Simulation summary

With optB86b-vdW, we obtain for the (010) surface of TiNbNi [Ima2] (12.1 Å film) a D(E) averaged from about 0.2 eV below to about 0.2 eV above EF of 1.192 states/eV per atom.
Calculations on a VMo4(100) slab [C2/m, No. 12] (6.3 Å thick layer) with LDA yield a D(E) averaged from about 0.2 eV below to about 0.2 eV above EF of 0.951 states/eV per atom.
With BLYP, we obtain for a Cr5Al(010) slab [Cmmm, No. 65] (12.1 Å thick layer) (remark: doubtful) a D(E) averaged from about 0.2 eV below to about 0.2 eV above EF of 0.641 states/eV per atom, a spin polarization around the Fermi energy of -11.02 % and a maximum local spin moment of 2.676 μ_B.
Calculations on a TiCu4(001) slab [Pnma, No. 62] (19.2 Å thick layer) with GGA-PBEsol yield a D(E) averaged from about 0.2 eV below to about 0.2 eV above EF of 0.509 states/eV per atom.
Calculations on the (11-20) surface of CoPtGe4 [R-3m] (6.1 Å film) with BEEF-vdW yield a D(E) averaged from about 0.2 eV below to about 0.2 eV above EF of 0.636 states/eV per atom.
With r²SCAN, we obtain for NiAs-type palladium monotelluride a D(E) averaged from about 0.2 eV below to about 0.2 eV above EF of 0.473 states/eV per atom and an average electron speed at the Fermi level of 5.960 10⁵ m/s.
With HSE06, we obtain for the (010) surface of Sr2Au3Ag [Cm] (4.7 Å film) a D(E) averaged from about 0.2 eV below to about 0.2 eV above EF of 0.235 states/eV per atom.
Calculations on MgAuSb [F-43m] with HSE06 yield a D(E) averaged from about 0.2 eV below to about 0.2 eV above EF of 0.110 states/eV per atom.